DFT results

| Crystal | Space group | System | Functional | Result |
|---|---|---|---|---|
| HfO₄Sn | I4₁/a, no. 88 | P = 12 GPa | DFT-r2SCAN | mean electron mass 0.43 electron masses |
| ordered Cs₀.₅Rb₀.₅Cl | P4/mmm, no. 123 | (001) plane strained biaxially by +1% | PET-MAD-S 1.6 (machine-learned potential) | energy relative to the unstrained cell 0.963 meV/atom; mean in-plane stress, positive in tension 0.463 GPa |
| CuCo2Te4 | Fd-3m | - | MACE-MPA-0 (machine-learned potential) | lowest optical phonon at the zone centre (negative if imaginary) 73.91 cm⁻¹ |
| N₂NbZr | P4/mmm, no. 123 | - | DFT-PBEsol | energy of formation -1.58 eV per atom |